Calculated properties

We ran DFT (PBEsol) on GaScO3 (R3c, rhombohedral) and found that its static dielectric constant is 18.0.
When ordered W0.25Mo0.75N (Fmm2, orthorhombic) (-1.6% axial strain in the [010] direction) is calculated with DFT (PBEsol), the lattice constant a is 5.702 Å, the lattice constant b is 5.602 Å, the lattice constant c is 9.899 Å, the density is 11.09 g/cm³, the mean distance to the nearest neighbour is 2.151 Å and the shortest distance from Mo to its first shell of neighbours is 2.144 Å.
When Zr2NO (R-3m, rhombohedral) is calculated with DFT (PBEsol), the theoretical band gap is 0.00 eV.
When PtPdSi2 (Pmn21) (-3% biaxial strain in the (001) plane, other dimensions held) is calculated with SevenNet-0 (machine-learned potential), the energy relative to the unstrained cell is 27.71 meV/atom and the mean in-plane stress, positive in tension is -10.33 GPa.
When Sn3Ge2C (P3m1, trigonal) is calculated with rev-vdW-DF2, the density of states within about 0.2 eV of the Fermi level is 0.292 states/eV per atom.
We ran WC on CaF2-type PtGa2 and found that its density of states within about 0.2 eV of the Fermi level is 0.432 states/eV per atom and its mean Fermi velocity is 9.601 10⁵ m/s.
When PtAs2 (Pa-3) is calculated with DFT (PBE) (remark: without LO-TO splitting), the highest zone-center phonon frequency is 271 cm⁻¹.
When Cu6MnO8 (Fm-3m, cubic) is calculated with PBE+U, the net magnetic moment is 0.18 μB per atom.
When Na6ZnSb2 (C2/m, monoclinic) is calculated with optB88-vdW, the density of states within about 0.2 eV of the Fermi level is 0.288 states/eV per atom.
When MnNiP (P-62m, hexagonal) (+0.8% (11-20) biaxial strain) is calculated with PET-OMat-S (machine-learned potential), the energy relative to the unstrained cell is 1.103 meV/atom and the mean in-plane stress, positive in tension is 1.855 GPa.
We ran PET-OMAD-S (machine-learned potential) on In5NP2As2 (R3m, rhombohedral) and found that its shear modulus (Hill average) is 27.66 GPa, its Young's modulus (Hill average) is 72.69 GPa, its elastic constant C11 is 104.9 GPa, its elastic constant C12 is 45.53 GPa, its elastic constant C13 is 39.74 GPa and its elastic constant C33 is 127.0 GPa.
When CoPt6Si (P4/mmm, tetragonal) is calculated with DFT-LDA, the volume is 14.1 Å³ per atom.